DFT results

Formula & System & Method & Remark & Shortest Al_ads–Ru_surf bond distance [Å] & Shortest C_ads–Ru_surf bond distance [Å] & Shortest O_ads–Al_surf bond distance [Å] & Largest-magnitude change in Al-C bond length on adsorption (signed) [Å] & Largest-magnitude change in Al-O bond length on adsorption (signed) [Å] & Largest-magnitude change in C-H bond length on adsorption (signed) [Å] \\
\hline
AlMe2(OiPr) adsorbed on bare RuAl(110) & coverage 1.00 per nm², intact & r²SCAN+rVV10 & at best metastable, as a reacted form is lower in r2SCAN+rVV10 & 2.49 & 2.29 & 1.93 & 0.251 & 0.140 & 0.028 \\